Calculated properties

Compound	System	Method	Remark	Domain-wall energy per unit length (negative when stripes are favoured) [meV/Å]	Wall width (steepest-slope definition, between rows) [Å]	Peak polar displacement between the walls normalised to that of the uniformly polarised layer
SnS-type GeSe monolayer, uncharged 180° domain wall	at +2% strain along the armchair axis with the other axis held, started between two rows, two walls per 10 cells	r²SCAN+rVV10	not checked against measurements; the wall may be at a saddle, and functionals differ widely	162.69	4.0	1.03